DFT results

| Formula | Symmetry | Method | Bulk modulus [GPa] |
|---|---|---|---|
| Pt5ScSb | P4/mmm, no. 123 | HSE06 | 197 |
| AgCrZr2 | P4/mmm, no. 123 | PBEsol | 124 |
| Sc4Sb3Se | Pmm2, no. 25 | PET-OMat-S (machine-learned potential) | 63 |
| PtNi2IrSc2 | C2/c, no. 15 | PET-OMat-S (machine-learned potential) | 169 |